DFT results

## a-GaZnO (Ga:Zn = 1:5), O atom (bonded to 4 Zn at 1.88 to 2.08 Å) (the lower in coupling of 2 such), quenched sample no. 4, free of defects
LAK on r2SCAN geometries results
remark: such values missed their lab check; a learned potential made the glass
nuclear quadrupole coupling constant C_Q of ¹⁷O: 2.46 MHz

## RP-type layered perovskite Ca5Ti4O13, stress-free, space group Cmc21
r2SCAN+rVV10 results
remark: not checked against measurements
O weight at the valence band maximum (VBM): 0.95
CBM Ti fraction: 0.94

## reaction WOF4(g) + 2 NH3(g) → W(s) + N2(g) + H2O(g) + 4 HF(g)
ωB97M-V with measured sublimation enthalpies results
remark: this method missed its lab check
change in enthalpy on reaction, ΔH, at 298 K: 2.38 eV

## amorphous HfO2 with 6.7 OH per nm², reaction O-Zr(C5H5)(NMe2)2* + H2O → O-Zr(C5H5)(NMe2)(OH)* + HNMe2 (co-reactant's ligand exchange; following O-H* + ZrCp(NMe2)3 → O-Zr(C5H5)(NMe2)2* + HNMe2; the grafted Zr is bonded to one O and one OH of the surface), 1.19 nm² cell
r2SCAN+rVV10 results
remark: one patch of a glass that a learned potential made
ΔE_ZPE for the forward barrier from the adsorbed state: -0.05 eV
vibrational zero-point contribution to the saddle-point energy relative to the reactants at infinite separation: 0.04 eV
zero-point energy correction to the adsorption energy before reaction: 0.10 eV
zero-point contribution to the reaction energy, with reactants and products each at infinite separation: 0.09 eV

## amorphous phase of In-Ga-Zn-O with 1:4:1 cation stoichiometry, Ga atom (bonded to 4 O; 3.13 Å from the defect) at an O vacancy holding two H (charge 0; as two H on metals; the missing O was bonded to 3 Ga and 1 Zn; nearest metals Ga at 1.7 Å, Ga at 2.0 Å, Ga at 2.4 Å, Zn at 2.7 Å and Ga at 3.5 Å)
LAK on r2SCAN geometries results
remark: such values missed their lab check; a learned potential made the glass
⁷¹Ga quadrupolar coupling constant C_Q: 8.8 MHz

## the aqueous cleavage of the Si-O bond of Si(OH)3-OAl(OH)2(H2O) (a cluster model of a silicate of Al) by HF2⁻, 3 further explicit waters, etchant at 1 mol/L, associative path
ωB97M-V/C-PCM//B3LYP-D4 results
remark: this method missed its lab check; includes the metal's uptake of water; the metal may hold too few waters; forms with a further bridge, which can be much lower, were left out
reactant-complex free energy at 25 °C, referenced to the free reactants: -23.4 kJ mol⁻¹
ΔG of TS1 for Si-F bond formation at 25 °C with respect to the separate reactants: 13.7 kJ mol⁻¹
free energy of intermediate 1 (adduct) at 25 °C with respect to the separated reactants: 12.5 kJ mol⁻¹

## clean NiSi(010) slab (Miller indices referred to the Pnma cell with b shortest), S atom (bonded to H and C, and to Ni of the surface) of intact adsorbed BuSH, adsorption density 0.89 nm⁻²
RPBE ΔSCF on r2SCAN+rVV10 geometries results
remark: not checked against measurements; the thin slab distorts; the surface is metastable, as it has a lower form; at best metastable, as a reacted form is lower
core-level S 2p3/2 binding-energy shift (relative to S bonded to H and C in gaseous BuSH, after adding the adsorbate-free surface's work function): -0.81 eV

## dissociation of CO2* into CO* and O* on the Si-terminated (112) surface of tetragonal MoSi2 precovered with 7.3 O atoms/nm², supercell area of 1.24 nm²
RPBE//rev-vdW-DF2 results
remark: the layer has a lower arrangement that the search missed; the surface itself rearranges; counts from the reactant's rearranged layer; the top may be too high, as its layer is in a higher form than the reactant's; may include a further rebuilding of the surface; any barrier to entering the layer is left out; only an estimate, as no saddle converged
apparent activation energy relative to the gas-phase reactant: 1.17 eV